DFT results

[HSE06] AlN (aluminum nitride), Li–Y complex (Li_Al–Y_Al), charge -1, spin 1/2, about Cs symmetry, nucleus: N with 4 Al at 1.89 to 1.91 Å, 2.95 Å from the atom with the most spin, mean of 2 alike: ¹⁴N isotropic hyperfine coupling constant = 2.89 MHz, axial part b of the ¹⁴N hyperfine interaction (A∥ = a_iso + 2b) = 1.73 MHz, CQ(¹⁴N) = -0.16 MHz, EFG asymmetry parameter η = 0.46, Voronoi spin population of the atom = 0.029 electrons, local s-channel spin population (PAW-sphere projection) = 0.001 electrons
[PBEsol on HSE06 geometries] wurtzite GaN in P63mc, In on Ga's site next to a vacancy of N, charge 0, spin 1/2, about Cs symmetry, nucleus: N with 4 Ga at 1.93 to 1.96 Å, 3.85 Å from the atom with the most spin, mean of 2 alike: ¹⁴N isotropic hyperfine coupling constant = 14.7 MHz, axial part b of the ¹⁴N hyperfine interaction (A∥ = a_iso + 2b) = 0.86 MHz, CQ(¹⁴N) = 0.42 MHz, Voronoi spin population of the atom = 0.023 electrons